DFT-LDA run on PbTe (Fm-3m), (110) surface, 9.0 Å film finished: electron affinity = 4.15 eV; vs lab value: PbTe (cubic, Fm-3m): electron affinity = 4.6 eV (298 K)
DFT (r2SCAN) run on In₄PNAs₂ (Pm) finished: density of states within about 0.4 eV of the Fermi level = 0.115 states/eV per atom
DFT (r2SCAN) run on HfZrTi2W8 (P3m1), Nb substituting for Ti (next to 1 Hf, 3 Ti and 12 W), 16.7% Nb finished: density of states within about 0.4 eV of the Fermi level = 0.501 states/eV per atom
PBE+D3(BJ) run on Sn₂Pt₂S₇Se (Cm), 2D slab, 2-layer slab finished: cleavage energy = 0.38 J/m²
Stillinger-Weber (force field) run on Cd₃SSeTe (Imm2) finished: shear modulus (Hill average) = 27.72 GPa, Young's modulus (Hill average) = 70.27 GPa
DFT (r2SCAN) run on Th2N2Se (I4/mmm), neutral Se vacancy, 25-atom cell, from the pure elements finished: formation energy = 4.77 eV
DFT (PBE) run on PdPtTe₂Se₂ (P3m1), v_{Se}⁰ defect (next to 3 Pt), supercell size: 24 atoms finished: density of states within about 0.4 eV of the Fermi level = 0.406 states/eV per atom
DFT (PBE) run on CaSrO₄ (I422), (100)-oriented surface, 9.7-Å-thick slab finished: computed band gap = 2.40 eV
PW91 run on fcc In finished: density of states within about 0.4 eV of the Fermi level = 0.477 states/eV per atom
PBE+D3(BJ) run on NbWSe₄ (P6̄m2), vanadium at the W position, substitution level 1/4 finished: substitution energy = -0.21 eV
WC+SOC run on Li5In4, (0001) film, about 9 Å thick ({111} on the underlying cubic axes), with Na for the outermost Li (remark: doubtful) finished: density of states within about 0.2 eV of the Fermi level = 0.354 states/eV per atom
DFT (PBEsol) run on Mo₆IrPt (Pm3̄), Cu_{Pt} defect, substitution level 1/4 finished: substitution energy = 0.87 eV
PET-OMAD-S (machine-learned potential) run on In₄Sb₃As (P4̄3m), In_{As}⁰ defect, 32-atom supercell, referenced to the pure elements finished: formation energy = 1.62 eV
DFT-LDA run on LiOH (P4/nmm), 2D slab, 4-layer slab finished: electron affinity = 1.16 eV
DFT (PBE) run on RuRhAl₂ (P4/mmm), (110)-oriented surface, 10.5-Å-thick slab finished: work function = 4.82 eV
SevenNet-l3i5 (machine-learned potential) run on TiWTe3S, sheet finished: energy of mixing from W2Te3S and Ti2Te3S as such sheets = 34.19 meV/atom
rev-vdW-DF2 run on PdSn (Pnma), (100) surface, 12.3 Å film finished: work function = 4.43 eV
DFT (PBE) run on CdZnO₂ (R3m), (112̄0)-oriented surface, 6.9-Å-thick slab finished: surface energy = 0.61 J/m²
DFT (PBE) run on ScInO3 (R3c), (11-20) surface, 10.8 Å film finished: electron affinity = 4.40 eV
DFT (PBE) run on WMoSi₂ (P6̄m2), Si_{W}⁰ defect, supercell size: 36 atoms finished: mean outward shift of the defect site's first shell of neighbours = 0.034 Å, largest shift of a host atom = 0.438 Å
PBE+D3(BJ) run on FeCoO₄ (P2/m) finished: formation energy = -0.98 eV per atom
rev-vdW-DF2 run on BeBrCl (Ima2) finished: computed band gap = 5.62 eV
PBE+D3 run on β-AgMgSb (P4/nmm), (100) surface, 8.9 Å film finished: work function = 3.85 eV
DFT (r2SCAN) run on Ti₄CN₃ (Cmmm) finished: lattice constant a = 6.033 Å, lattice constant b = 8.526 Å, lattice constant c = 3.010 Å